| formula | case | theory | Ce effective coordination number | mean bond length at Ce sites [Å] | Hf effective coordination number | mean bond length at Hf sites [Å] | Zr effective coordination number | mean bond length at Zr sites [Å] |
|---|---|---|---|---|---|---|---|---|
| antipolar Pbca phase of Hf0.5Zr0.5O2 with 3.12% Ce substitution on the cation sublattice | σ = 0, single SQS configuration, Zr16Hf15CeO64 | r2SCAN+rVV10 | 6.8 | 2.260 | 6.9 | 2.137 | 6.8 | 2.149 |